DFT results

Within DD-RSH-CAM, the Pd_i defect in cubic Al8SbAs7 [F-43m] (ordered phase of the alloy) (remark: a lower state may be missing; less sure for a partly filled d or f shell; this method missed its lab check) is found to have a transition level above valence band (+1/0) of 0.21 eV and a transition level below conduction band (+1/0) of 1.57 eV.
Within DD-r²SCAN, the Sb_N defect in wurtzite aluminum nitride [P63mc] (M_tot = 1 μ_B at q = +1, M_tot = 0 μ_B at q = 0) is found to have a transition level above valence band (+1/0) of 2.47 eV and a transition level below conduction band (+1/0) of 4.18 eV.
The Au_Zn defect in wurtzite zinc oxide (M_tot = 1 μ_B at q = 0, M_tot = 0 μ_B at q = -1) was studied in r2SCAN (remark: this method missed its lab check), where its transition level above valence band (0/-1) equals 0.74 eV and its transition level below conduction band (0/-1) equals 0.52 eV. In experiments on ZnO (P63mc), the defect level above the valence band is 450 meV (for Au, acceptor, on Zn site) and the defect level above the valence band is 450 meV (for Au, acceptor, approximate).
The Pb_Mg defect in orthorhombic MgZnO2 [Pmc21] (ordered phase of the alloy) was studied in HSE06 (remark: spin-orbit coupling matters here, and is left out; the host's gap may be too narrow), where its transition level above valence band (+2/+1) equals 1.52 eV, its transition level below conduction band (+2/+1) equals 2.35 eV, its transition level above valence band (+1/0) equals 2.00 eV and its transition level below conduction band (+1/0) equals 1.86 eV.
The Mo_i defect in cubic InAl3P4 [P-43m] (ordered phase of the alloy) was studied in r²SCAN with HSE06 band edges (remark: a lower state may be missing; less sure for a partly filled d or f shell; the host's gap may be too narrow), where its transition level above valence band (+2/+1) equals 0.67 eV, its transition level below conduction band (+2/+1) equals 1.73 eV, its transition level above valence band (+1/0) equals 1.26 eV and its transition level below conduction band (+1/0) equals 1.14 eV.
The Vac_Si–Vac_C complex in 4H-silicon carbide (charge-state-specific ground-state geometry) was studied in r2SCAN (remark: the spin is unsure; its two charges lie on unlike sites or axes; not checked against measurements), where its transition level above valence band (+1/0) equals 0.74 eV, its pressure coefficient of the transition level's height above the valence band (+1/0) equals -10 meV/GPa and its pressure coefficient of the transition level's depth below the conduction band (+1/0) equals 12 meV/GPa.
The Vac_Mg defect in cubic magnesium oxide [Fm-3m] (M_tot = 3 μ_B at q = +1, M_tot = 2 μ_B at q = 0) was studied in HISS (remark: this method missed its lab check), where its transition level above valence band (+1/0) equals 0.81 eV and its transition level below conduction band (+1/0) equals 7.00 eV.
Within rev-vdW-DF2, Si on Ge's site in free-standing monolayer GeS (puckered) (remark: such values missed their lab check) is found to have a transition level above valence band (+1/0) of 0.08 eV, a transition level below conduction band (+1/0) of 1.58 eV and a transition level relative to the vacuum level (+1/0) of -5.08 eV.
Within DD-RSH-CAM, the B_S defect in zinc-blende ZnS [F-43m] is found to have a transition level above valence band (0/-1) of 2.30 eV, a transition level below conduction band (0/-1) of 1.80 eV, a transition level above valence band (-1/-2) of 3.22 eV and a transition level below conduction band (-1/-2) of 0.88 eV.
Within rev-vdW-DF2, hydrogen adatom on a single layer of WSi2N4 in vacuum, with no substrate (remark: such values missed their lab check) is found to have a transition level above valence band (+1/-1) of 0.72 eV, a transition level below conduction band (+1/-1) of 1.36 eV and a transition level relative to the vacuum level (+1/-1) of -4.62 eV.
Within r²SCAN with HSE06 band edges, the C_Ga defect in cubic Ga7AlAs8 [F-43m] (ordered alloy, Wyckoff position 4a, coordinated by 4 As at an average distance of 2.46 Å) (remark: spin-orbit coupling matters here, and is left out; this method missed its lab check) is found to have a transition level above valence band (+1/0) of 0.98 eV, a transition level below conduction band (+1/0) of 0.50 eV, a transition level above valence band (0/-1) of 1.27 eV and a transition level below conduction band (0/-1) of 0.22 eV.
Within HSE06, the O_i–O_i complex in monoclinic IGZO [P2/m] (ordered cation arrangement, net magnetization 0 μB (q = 0), 1 μB (q = -1), local-minimum rather than ground-state structure for q = 0) (remark: it has rearranged away from the named sites; one charge is never the lowest (negative U); the pair isn't bound at some charges) is found to have a transition level above valence band (0/-1) of 2.27 eV and a transition level below conduction band (0/-1) of 0.75 eV.